[GGA-PBEsol] Ru2CoCu in Pmmm (remark: doubtful): longest Co–X distance (X = first-shell neighbor) = 2.567 angstrom
[GGA-PBEsol] Fe14CoNi in Cmmm, biaxially strained by +1% in the (001) plane: longest Co–X distance (X = first-shell neighbor) = 2.449 angstrom, strain along the (001) plane normal = -0.708 %
[GGA-PBE] Fe6Co in C2/m, -1.5% uniaxial deformation along [001]: longest Co–X distance (X = first-shell neighbor) = 2.460 angstrom, strain averaged over the two transverse directions = 0.362 %
[GGA-PBE] MnCoNi2 in Pmmm: longest Co–X distance (X = first-shell neighbor) = 2.556 angstrom
[GGA-PBE] CoNi2Cu4 in Imm2, +1.5% uniaxial deformation along [010]: longest Co–X distance (X = first-shell neighbor) = 2.565 angstrom, strain averaged over the two transverse directions = -0.554 %
[GGA-PBEsol] CoAgCu2 in Pmm2, -0.8% uniaxial deformation along [001]: longest Co–X distance (X = first-shell neighbor) = 2.643 angstrom
[GGA-PBE] CoPd in C2/m, biaxially strained by +0.5% in the (100) plane: longest Co–X distance (X = first-shell neighbor) = 2.951 angstrom, strain along the (100) plane normal = -0.375 %
[GGA-PBEsol] NbMoRuCo in Pmmm, biaxially strained by -0.5% in the (100) plane: longest Co–X distance (X = first-shell neighbor) = 2.735 angstrom, strain along the (100) plane normal = 0.637 %